First-principles data

DFT (r2SCAN) run on Mo3VTi [Cmcm] finished: interband ε2 (0.5 eV) = 108, interband ε2 (0.75 eV) = 66, interband ε2 (1 eV) = 54, interband ε2 (1.25 eV) = 42, interband ε2 (1.5 eV) = 35, interband ε2 (2 eV) = 30
DFT (r2SCAN) run on Au6Sr5 [Cmmm] finished: plasma frequency = 3.62 eV, rms Fermi velocity = 6.03 ×10⁵ m/s, resistivity times mean free path = 24.9 ×10⁻¹⁶ Ω m², lowest plasma frequency = 2.80 eV, highest plasma frequency = 4.47 eV, resistivity times mean free path along best axis = 16.8 ×10⁻¹⁶ Ω m²
hybrid DFT (HSE06) run on yttrium mononitride (YN) [P6_3/mmc] finished: theoretical band gap = 1.69 eV; vs observed: YN (Fm-3m): band gap = 1.5 eV
DFT (r2SCAN) run on Au4Pd3Mg2 [C2/m] finished: nearest neighbours (Mg–Au) = 2.75 Å, nearest neighbours (Mg–Pd) = 2.76 Å
DFT (r2SCAN) run on Nb3RuS6 [P6_322] finished: largest spin moment within a sphere = 0.24 μB, mean spin splitting in the top 1 eV of filled states = 0.005 eV, mean spin splitting in the bottom 1 eV of empty states = 0.006 eV, largest spin polarisation of a current = 0.0 %, best other order less best altermagnet = 2.9 meV per magnetic atom
DFT (r2SCAN) run on CmZnSbO [P4/nmm] finished: distance to the next valence band of its spin = 0.00 eV
r2SCAN+rVV10 run on Tl5AcTe4 [C2/m] finished: volume = 36.0 Å³/atom
r2SCAN+U run on SnCrLi4O6 [C2] finished: volume = 9.2 Å³/atom
DFT (r2SCAN) run on Al6InAg2Ca3 [R-3m] finished: interband ε2 (3 eV) = 12, interband ε2 (5 eV) = 4.4
r2SCAN shifted to the HSE06 gap run on GdAgO2 [P63/mmc] finished: refractive index at 589 nm (across c) = 2.21, refractive index at 589 nm (along c) = 2.12
DFT (r2SCAN) run on SnGaAg2Sr [I4mm] finished: width of hyperbolic range = 0.00 eV, mean interband ε2 from 800 to 2500 nm = 18
DFT (r2SCAN) run on RhYB4 [I4/mmm] finished: mean Bader basin volume (Y) = 13.5 Å³, mean Bader basin volume (Rh) = 16.1 Å³, mean Bader basin volume (B) = 8.9 Å³
r2SCAN shifted to the HSE06 gap run on Y3NS3 [Pnma] finished: refractive index at 589 nm (along a) = 2.64, refractive index at 589 nm (along b) = 2.63, refractive index at 589 nm (along c) = 2.63
DFT (r2SCAN) run on Fe4ScB2 [Cmmm] finished: interband ε2 (3 eV) = 15, interband ε2 (5 eV) = 6.6
r2SCAN+U run on MnMg30SrO32 [P4/mmm] finished: net moment = 0.08 μB/atom
r2SCAN+rVV10 run on Mo3TlTe3 [P6_3/m] finished: states at the Fermi level per eV per atom of its element (Tl 6s) = 0.001, states at the Fermi level per eV per atom of its element (Tl 6p) = 0.033, states at the Fermi level per eV per atom of its element (Mo 4d) = 0.11, states at the Fermi level per eV per atom of its element (Te 5s) = 0.002, states at the Fermi level per eV per atom of its element (Te 5p) = 0.017